{"compound": "cyclo[C(CHCH2)CHCHCHCHCH]_ads → cyclo[C(CHCH)CHCHCHCHCH]_ads + H_ads at the ruthenium (0001) surface", "method": "rev-vdW-DF2", "C-H distance in the transition state (breaking bond) [Å]": 1.56, "magnitude of the transition state's imaginary frequency (rigid slab) [cm-1]": 847, "net Bader charge on the adsorbate in the transition state [e]": -0.73, "zero-point correction to the forward barrier [eV]": -0.14}
{"compound": "the reaction CH3C* + O* → CH2C* + OH* on Co(0001)", "method": "rev-vdW-DF2", "C-H distance in the transition state (breaking bond) [Å]": 1.48, "H-O distance in the transition state (forming bond) [Å]": 1.19, "magnitude of the transition state's imaginary frequency (rigid slab) [cm-1]": 1480, "net Bader charge on the adsorbate in the transition state [e]": -1.16, "zero-point correction to the forward barrier [eV]": -0.17}
{"compound": "cleavage of hydrogen from surface-bound CH3CH, with CH3C and H both staying adsorbed, on NbSi2(10-12) terminated by silicon", "method": "rev-vdW-DF2", "C-H distance in the transition state (breaking bond) [Å]": 1.61, "magnitude of the transition state's imaginary frequency (rigid slab) [cm-1]": 1011, "net Bader charge on the adsorbate in the transition state [e]": -1.62, "zero-point correction to the forward barrier [eV]": -0.14}
{"compound": "CHCHCCHCHO* → CHCHCCHCO* + H* on Cu(111)", "method": "rev-vdW-DF2", "C-H distance in the transition state (breaking bond) [Å]": 1.80, "magnitude of the transition state's imaginary frequency (rigid slab) [cm-1]": 492, "net Bader charge on the adsorbate in the transition state [e]": -1.05, "zero-point correction to the forward barrier [eV]": -0.20}
{"compound": "reaction TiCp2* → Ti(cyclo[CCHCHCHCH])(Cp)* + H* on Al-terminated Al3Ti(110)", "method": "rev-vdW-DF2", "remark": "the barrier may be too low, as DFT didn't follow the whole path", "C-H distance in the transition state (breaking bond) [Å]": 1.36, "magnitude of the transition state's imaginary frequency (rigid slab) [cm-1]": 465, "net Bader charge on the adsorbate in the transition state [e]": -0.86, "zero-point correction to the forward barrier [eV]": -0.16}
{"compound": "dissociation of adsorbed CH2CHC into CHCHC* and H* on Si-terminated C54 TiSi2(111)", "method": "rev-vdW-DF2", "C-H distance in the transition state (breaking bond) [Å]": 1.72, "magnitude of the transition state's imaginary frequency (rigid slab) [cm-1]": 986, "net Bader charge on the adsorbate in the transition state [e]": -2.66, "zero-point correction to the forward barrier [eV]": -0.18}
{"compound": "step in which adsorbed CCH2CH2CHCCH2CHC and adsorbed O react to give adsorbed CCH2CH2CCCH2CHC and adsorbed OH on Ir(211)", "method": "rev-vdW-DF2", "C-H distance in the transition state (breaking bond) [Å]": 1.38, "H-O distance in the transition state (forming bond) [Å]": 1.30, "magnitude of the transition state's imaginary frequency (rigid slab) [cm-1]": 1603, "net Bader charge on the adsorbate in the transition state [e]": -1.38, "zero-point correction to the forward barrier [eV]": -0.17}
{"compound": "reaction Mo((CH3)3CN)2(N(CH3)2)2* → Mo((CH3)3CN)2(CH3NCH2)(N(CH3)2)* + H* on Mo(110) precovered with 2.3 (CH3)3CN per nm²", "system": "slab area 1.75 × 10⁻¹⁴ cm² per cell", "method": "rev-vdW-DF2", "C-H distance in the transition state (breaking bond) [Å]": 1.58, "magnitude of the transition state's imaginary frequency (rigid slab) [cm-1]": 948, "net Bader charge on the adsorbate in the transition state [e]": -1.38, "zero-point correction to the forward barrier [eV]": -0.11}